Simulation summary

At the r²SCAN+U level, FeMoO4Cl (space group P4/nmm) shows a CBM effective mass of 4.50 m_e.

At the r2SCAN meta-GGA level, Ca2MnTcN4 (space group Pmmn) shows a CBM effective mass of 0.85 m_e.

According to r²SCAN+rVV10, K2PaCl6 (space group C2/m) has a CBM effective mass of 14.00 m_e.

According to r²SCAN+rVV10, Na2HfCl6 (space group R-3) has a CBM effective mass of 5.30 m_e.

At the r2SCAN meta-GGA level, DyHoTm2N4 (space group P2/m) shows a CBM effective mass of 0.19 m_e.

According to r2SCAN meta-GGA, Ru4O3F9 (space group P1) has a CBM effective mass of 7.40 m_e.

At the r2SCAN meta-GGA level, Ba2AcNbO6 (space group R-3) shows a CBM effective mass of 0.95 m_e.

According to r2SCAN meta-GGA, Na3AlS3 (space group P21/c) has a CBM effective mass of 0.33 m_e.

At the HSE06 + spin-orbit coupling level, orthorhombic PdS2 shows a CBM effective mass of 0.57 m_e.

According to r²SCAN+rVV10, LiPuCl5 (space group C2/c) has a CBM effective mass of 24.00 m_e.

At the r²SCAN+rVV10 level, RbTl2SmBr6 (space group R3) shows a CBM effective mass of 2.10 m_e.

According to r²SCAN+rVV10, K2SnAsH (space group P21/m) has a CBM effective mass of 0.22 m_e.

At the r2SCAN meta-GGA level, RbPbVO5 (space group C2/c) shows a CBM effective mass of 0.96 m_e.

According to r2SCAN meta-GGA, Ra4ZrRu3O12 (space group R-3m) has a CBM effective mass of 6.00 m_e.

According to r2SCAN meta-GGA, CuTaSe3 (space group Pnma) has a CBM effective mass of 1.10 m_e.

According to r2SCAN meta-GGA, BaSiO3 (space group P-1) has a CBM effective mass of 0.52 m_e.